[r²SCAN] YbNi3 (#166): density of states at the Fermi energy = 1.64 per eV per atom
[r²SCAN] YTi2Nb (#123): density of states at the Fermi energy = 1.18 per eV per atom